{"compound": "C15 TiCr2", "system": "Na incorporated on the Ti sublattice, 1-in-8 replacement", "method": "DFT-LDA", "remark": "doubtful: it includes the strain energy of another functional's geometry", "energy of substitution [eV]": 4.85}
{"compound": "Fe3Co5Pd2", "space_group": "P3m1, no. 156", "system": "Al incorporated on the Fe sublattice (site 3 of 3), 16.7% Al-doped", "method": "DFT (PBEsol)", "density of states within about 0.4 eV of the Fermi energy [states/eV per atom]": 1.199, "spin polarization ratio near the Fermi energy [%]": -45.52, "net spin magnetization integrated over the cell [μB]": 29.95, "maximum local spin moment [μB]": 2.685}
{"compound": "CdAl4P4S", "space_group": "Cm, no. 8", "method": "r2SCAN0", "optical absorption threshold at 10 per micron [eV]": 4.810, "reflectance R at λ = 589 nm [%]": 19.36, "index of refraction at 589 nm": 2.571, "k at 589 nm": 0.000, "index of refraction at 193 nm": 3.548, "k at 193 nm": 2.856}
{"compound": "MnZn2N3", "space_group": "Cmc2_1, no. 36", "system": "(100)-oriented surface, film thickness 4.7 Å", "method": "r2SCAN meta-GGA", "remark": "not the ground state", "E_surf [J m-2]": 1.27}